Computed values

Formula	Symmetry	Theory	Remark	Excess enthalpy over a mechanical mixture of P63/m Tl3CO3F and P63/m Rb3CO3F [meV per atom]
C2F2O6Rb5Tl	Pm, #6	r2SCAN meta-GGA	doubtful: the cell and its end members may not have kept one structure	-7.885